DFT results

Calculations on trigonal CsPbInCl6 in P312 (biaxially strained by +1.5% in the (0001) plane) with mBJ yield a theoretical energy band gap of 4.91 eV.
Calculations on tetragonal YSc2Pd3 in P4/mmm (P = 2.5 GPa) with AM05 yield a theoretical energy band gap of 0.00 eV.
With B3LYP, we obtain for MgCN2 in R-3m (-2% uniaxial strain along [0001]) a theoretical energy band gap of 5.71 eV.
With TM, we obtain for tetragonal VNb5Sn2 in P-4m2 a theoretical energy band gap of 0.00 eV.
Calculations on monoclinic C2H6Zn in P2_1/c (P = 6 GPa) with r2SCAN+D3(BJ) yield a theoretical energy band gap of 4.26 eV.
With rVV10, we obtain for triclinic CH8N4O4Se in P-1 (lattice parameters set to CH8N4O4S values) a theoretical energy band gap of 3.65 eV.
With DFT-LDA, we obtain for a 2D sheet of cadmium dibromide (lattice parameters set to CdCl2 values) a theoretical energy band gap of 3.31 eV.
With HISS, we obtain for monoclinic PtCu2 in C2/m (P = 16 GPa) a theoretical energy band gap of 0.00 eV.
With hybrid DFT (HSE06), we obtain for tetragonal RuCo3Pt2Ni2 in P-4m2 (P = 4 GPa) a theoretical energy band gap of 0.00 eV.
Calculations on triclinic CuFeBr2I2 in P1 (biaxially strained by +2% in the (001) plane, cell otherwise fixed) with hybrid DFT (HSE06) yield a theoretical energy band gap of 2.04 eV.
With HSEsol, we obtain for L21 Ni2CuSn (+3% [110]/[001] shear strain) a theoretical energy band gap of 0.00 eV.
With r2SCAN+rVV10, we obtain for tetragonal Ti3MoRu2 in P4/mmm a theoretical energy band gap of 0.00 eV.
Calculations on titanite-type CaGe2O5 in C2/c (biaxially strained by +2.4% in the (100) plane) with DFT (PBEsol) yield a theoretical energy band gap of 2.22 eV.
With DD-r2SCANH, we obtain for CI2Se4 in Pna21 (on the lattice of CBr2Se4) a theoretical energy band gap of 2.12 eV.
Calculations on In2Ga2AlSb5 in C2 with MN12-SX yield a theoretical energy band gap of 0.45 eV.
Calculations on cubic La2Ni2O7 in Fd-3m with HISS yield a theoretical energy band gap of 1.75 eV.
Calculations on trigonal BaCuO6I in P-31c with WC yield a theoretical energy band gap of 0.00 eV.
With hybrid DFT (HSE06), we obtain for cubic Pb2SnTiO6 in Fm-3m (biaxially strained by +1.5% in the (001) plane) a theoretical energy band gap of 3.49 eV.
With r2SCAN+D3(BJ), we obtain for ZrSnS3Se in Cm a theoretical energy band gap of 0.00 eV.
Calculations on orthorhombic MgCdSe2 in Amm2 (biaxially strained by +0.5% in the (100) plane) with DD-r2SCANH yield a theoretical energy band gap of 2.89 eV.
With DD-RSH-CAM, we obtain for C14H10Br2 in P21/c (at 1 GPa) a theoretical energy band gap of 5.99 eV.
Calculations on monoclinic Zn8AlGa in C2/m (biaxially strained by -1.5% in the (001) plane, cell otherwise fixed) with HISS yield a theoretical energy band gap of 0.00 eV.
With HISS, we obtain for orthorhombic V6MnCo in Cmmm (biaxially strained by +0.75% in the (010) plane) a theoretical energy band gap of 0.00 eV.
With hybrid DFT (HSE06), we obtain for rhombohedral Hg2Mg3Se5 in R3m a theoretical energy band gap of 1.03 eV.
Calculations on orthorhombic Ti3Rh2Cu2Al in Pmm2 (biaxially strained by +1.6% in the (001) plane) with LAK yield a theoretical energy band gap of 0.00 eV.
With hybrid DFT (HSE06), we obtain for orthorhombic CuZnGa2 in Cmcm (biaxially strained by -3% in the (010) plane) a theoretical energy band gap of 0.00 eV.
Calculations on niobium gallium carbide MAX phase (ε_[0001] = +1%, uniaxial) with HISS+SOC yield a theoretical energy band gap of 0.00 eV.
With DFT (r2SCAN), we obtain for orthorhombic La2Pd3Au4 in Fmmm (biaxially strained by -1% in the (100) plane) a theoretical energy band gap of 0.00 eV.
Calculations on rhombohedral Sc8Sn4TeSe3 in R-3m with r2SCAN+SOC yield a theoretical energy band gap of 0.00 eV.
With PBEsol+DMFT, we obtain for rhombohedral FeCo2Ni2 in R3m (biaxially strained by -0.75% in the (0001) plane) a theoretical energy band gap of 0.00 eV.
Calculations on orthorhombic Mg2PSb3 in Cmc2_1 with PBE0 yield a theoretical energy band gap of 1.29 eV.
With DFT (r2SCAN), we obtain for MgZrNi4 in F-43m a theoretical energy band gap of 0.00 eV.